Computed values

| formula | case | theory | remark | C_Q(⁶⁷Zn) [MHz] | EFG asymmetry parameter η |
|---|---|---|---|---|---|
| underdense amorphous InGaZnO4 of density 5.53 g/cm³ | Zn atom (neighbours O at 1.94, 1.97, 1.99 and 2.10 Å; nearest metal Zn at 2.93 Å; 3.66 Å from the defect) at interstitial H (charge +1; as a hydroxyl; nearest metals Ga at 2.3 Å, Zn at 2.3 Å, Zn at 2.7 Å, Ga at 2.8 Å and In at 3.0 Å) | HSE06 on r²SCAN geometries | such values missed their lab check; a learned potential made the glass; the sign means little, as η is near 1 | 21.6 | 0.97 |